Computed values

Task: estimate the optB88-vdW result for a V_Cu⁰ center (9-fold site) in copper(I) telluride (space group C2/m, #12) (supercell size: 24 atoms).
Answer: density of states within about 0.4 eV of the Fermi level 0.249 states/eV per atom

Task: estimate the PBEsol result for a V_Pt⁰ center in Al3 Ca2 Pt1 (space group P6₃/mmc, #194) (supercell size: 36 atoms).
Answer: density of states within about 0.4 eV of the Fermi level 0.419 states/eV per atom

Q: What does PBEsol give for a Geᵢ⁰ center in Ba1 Ge3 Mg4 (space group P4/mmm, #123) (supercell size: 32 atoms)?
A: The density of states within about 0.4 eV of the Fermi level is 0.237 states/eV per atom.

Task: estimate the r2SCAN+SOC result for an In_Au center (site 1 of 3) in Al1 Au3 Y4 (space group Pmm2, #25) (1/12 substitution).
Answer: density of states within about 0.4 eV of the Fermi level 0.721 states/eV per atom

Task: estimate the PBEsol result for Hf10 Pd5 Pt1 (space group P4/mmm, #123) (intermediate pair).
Answer: density of states within about 0.4 eV of the Fermi level 0.760 states/eV per atom and interaction energy of the pair (negative for attraction) 0.002 eV

Q: What does r2SCAN+SOC give for Sb substituting for P (3-fold site) in In3B2P2As3 (space group Cm) (1 in 6)?
A: The density of states within about 0.4 eV of the Fermi level is 0.029 states/eV per atom.

Task: estimate the optB86b-vdW result for Ge2 Hf3 Si4 Ti1 V2 (space group Pmm2, #25).
Answer: density of states within about 0.4 eV of the Fermi level 0.727 states/eV per atom

Task: estimate the r2SCAN result for a V_Ti⁰ center (6-fold site) in Nb3 Si4 Ti3 (space group Amm2, #38) (supercell size: 30 atoms).
Answer: density of states within about 0.4 eV of the Fermi level 0.511 states/eV per atom

Task: estimate the r2SCAN result for a Sb_Bi center (9-fold site) in Bi3 O1 Sr5 (space group Fmmm, #69) (1/12 substitution).
Answer: density of states within about 0.4 eV of the Fermi level 0.178 states/eV per atom

Task: estimate the WC result for a Sr_La center (10-fold site) in Ir2 La3 (space group R3̄, #148) (11.1% Sr substitution).
Answer: density of states within about 0.4 eV of the Fermi level 0.687 states/eV per atom

Task: estimate the r2SCAN result for Fe4 Ni3 Pt3 V2 (space group I4/mmm, #139).
Answer: density of states within about 0.4 eV of the Fermi level 0.683 states/eV per atom, spin polarisation near the Fermi level -14.36 % and largest spin moment on one atom 2.998 μB

Task: estimate the LDA result for a Pt_Ni center in Mo7 Ni1 (space group Im3̄m, #229) (1/4 substitution).
Answer: density of states within about 0.4 eV of the Fermi level 0.918 states/eV per atom